ωB97X-D3(BJ) predicts that gaseous NbCl4(NHMe)⁻ (doublet, anion of: tetrachloro(methylamido)niobium) has a vibrational zero-point energy of 1.614 eV.
ωB97X-D3(BJ) gives gaseous 1-C4H8 (name: 1-butene) a vibrational zero-point energy of 2.980 eV.
ωB97X-D3(BJ) gives gaseous SiMe3(nPr)⁺ (doublet, cation of: trimethyl(propyl)silane) a vibrational zero-point energy of 5.538 eV.
ωB97X-D3(BJ) gives gaseous CCl2I⁻ (singlet, anion of: dichloroiodomethyl radical) a vibrational zero-point energy of 0.139 eV.
ωB97X-D3(BJ) predicts that gaseous SnH2(tBu)⁻ (singlet, anion of: (tert-butyl)dihydridotin) has a vibrational zero-point energy of 3.587 eV.
ωB97X-D3(BJ) gives gaseous V(SH)3⁻ (quartet, anion of: tris(sulfanyl)vanadium) a vibrational zero-point energy of 0.714 eV, a lowest harmonic vibrational frequency of 45 cm⁻¹ and a maximum harmonic wavenumber ν̃_max of 2726 cm⁻¹.
ωB97X-D3(BJ) predicts that gaseous Sc(OMe)2⁻ (singlet, anion of: dimethoxoscandium) has a vibrational zero-point energy of 2.214 eV.
ωB97X-D3(BJ) gives gaseous In(OMe)3⁻ (doublet, anion of: trimethoxoindium) a vibrational zero-point energy of 3.302 eV.
ωB97X-D3(BJ) gives gaseous GaMe2(NiPr2) (name: (diisopropylamido)dimethylgallium) a vibrational zero-point energy of 7.307 eV.
ωB97X-D3(BJ) gives gaseous Pt(CO)2(NCMe) (name: (acetonitrile)dicarbonylplatinum) a vibrational zero-point energy of 1.706 eV.
ωB97X-D3(BJ) predicts that gaseous RuF(CO)4⁻ (singlet, anion of: tetracarbonylfluororuthenium) has a vibrational zero-point energy of 0.930 eV.
ωB97X-D3(BJ) predicts that gaseous Nb(NH2)4⁺ (singlet, cation of: tetraamidoniobium) has a vibrational zero-point energy of 2.743 eV.